Calculated properties

crystal; system; theory; remark; O 1s BE (vs. E_vac of the adsorbate-free surface, one-point calibration to experiment) [eV]; O 1s BE shift from the substrate signal [eV]
SiO2(101) (α-cristobalite, single SiOH: 4.9 nm⁻²); "surface O atom (bonded to Si, and to Hf of the adsorbate; 0.3 Å below the adsorbate-free surface's top heavy atom) beside the adsorbed product of the step O-Hf(NEtMe)3* + iPrOH → O-Hf(NEtMe)2(OiPr)* + HNEtMe (earlier: Hf(NEtMe)4 binds at O-H and loses NEtMe as HNEtMe), coverage 0.61 per nm²"; PBEsol ΔSCF on r2SCAN+rVV10 geometries; "its lab check passed, but had no case like this; the product may have lower forms"; 536.40; -1.55